O-site N near the a-HfO2/a-InGaZn4O7 interface, 2.8 Å into the amorphous HfO2 from interface 2, at a site bonded to 3 Hf + 1 Zn by HSE06 hybrid DFT (remark: one site in one model; includes a wider rearrangement of the stack; not converged with the cell's size; this method missed its lab check) => transition level above valence band of amorphous HfO2 (+2/+1) 1.89 eV, transition level below conduction band of amorphous HfO2 (+2/+1) 3.67 eV, transition level above valence band of amorphous InGaZn4O7 (+1/-1) 2.12 eV, transition level below conduction band of amorphous InGaZn4O7 (+1/-1) 0.36 eV, transition level above valence band of amorphous HfO2 (+1/-1) 2.05 eV, transition level below conduction band of amorphous HfO2 (+1/-1) 3.50 eV